Computed values

r2SCAN predicts that Ca8Pd2Au (Cm) has a DOS at EF of 0.63 per eV per atom.
r2SCAN gives YGe2 (Cmcm) a DOS at EF of 0.43 per eV per atom.
r2SCAN gives La2Cu4ZnAl3 (P-4m2) a DOS at EF of 0.72 per eV per atom.
r2SCAN predicts that Ba3Pt7Al2 (R-3m) has a DOS at EF of 0.37 per eV per atom.
r2SCAN+U predicts that Sr6Ti3MoO14 (Pmm2) has a DOS at EF of 0.028 per eV per atom.
r2SCAN predicts that Zr5Al3N (P63/mcm) has a DOS at EF of 0.62 per eV per atom.
r2SCAN gives CaPtSb (Pnma) a DOS at EF of 0.42 per eV per atom.
r2SCAN gives SrCo3P2 (C2/m) a DOS at EF of 0.37 per eV per atom.
r2SCAN gives Ti2NbPd8 (C2/m) a DOS at EF of 0.47 per eV per atom.
r2SCAN gives Sc5GaSn3 (P63/mcm) a DOS at EF of 0.92 per eV per atom.
r2SCAN+rVV10 gives ordered Sr0.5Ca0.5Cu (R3m) a DOS at EF of 0.52 per eV per atom.
r2SCAN+rVV10 predicts that Y2Te (Pnma) has a DOS at EF of 0.66 per eV per atom.
r2SCAN predicts that Sr2Rh2Sn3 (C2/m) has a DOS at EF of 0.47 per eV per atom.
r2SCAN predicts that TiTa3N4 (Pm-3m) has a DOS at EF of 0.42 per eV per atom.
r2SCAN gives Zn5GaAl2 (Pbam) a DOS at EF of 0.28 per eV per atom.
r2SCAN gives Sc3Ni2PdSn3 (P-62m) a DOS at EF of 0.34 per eV per atom.
r2SCAN gives Eu3Pd4P4 (Pmmm) a DOS at EF of 0.74 per eV per atom.
r2SCAN gives ThAgSn (P63/mmc) a DOS at EF of 0.54 per eV per atom.
r2SCAN+rVV10 gives 1T-PdS2 (P-3m1) a DOS at EF of 0.27 per eV per atom.
r2SCAN predicts that Y2CoNi3Si4 (P-4m2) has a DOS at EF of 0.43 per eV per atom.
r2SCAN+U+rVV10 predicts that FrFe2Cl8 (C2/m) has a DOS at EF of 0.15 per eV per atom.
r2SCAN+rVV10 gives Sn8Sb4Te3 (C2/m) a DOS at EF of 0.46 per eV per atom.
r2SCAN predicts that Mn6FeRu (Cmmm) has a DOS at EF of 0.34 per eV per atom.
r2SCAN+rVV10 gives ScNbS4 (C2/m) a DOS at EF of 0.041 per eV per atom.